Simulation summary

We ran DFT (LDA) on a boron dopant on a carbon site (B_C) (next to 4 Si) in orthorhombic ordered Ge0.5SiSn0.5C [Pmm2] (1/8 substitution) and found that its density of electronic states g(E) within roughly 0.4 eV on either side of the Fermi level is 0.159 states/eV per atom.
When a neutral aluminum vacancy defect (Vac_Al) (site 1 of 2) in triclinic Al3Ga4Sb7 [P1] (vs. pure elements, 28 atoms/cell) is calculated with PET-MAD-S 1.6 (machine-learned potential), the E_f is 2.61 eV.
When a copper dopant on a silicon site (Cu_Si) in tetragonal Ni6SiSb [P4/mmm] (1/4 substitution) is calculated with DFT-HSE06, the density of electronic states g(E) within roughly 0.4 eV on either side of the Fermi level is 0.398 states/eV per atom.
We ran DFT-r2SCAN on the tetragonal GdOCl (100) surface [P4/nmm] (3.9 Å thick layer) and found that its electron affinity is 2.69 eV.